First-principles data

Fr2Sr2BiAs (space group P4mm) | HSE | calculated minimum direct energy gap 1.21 eV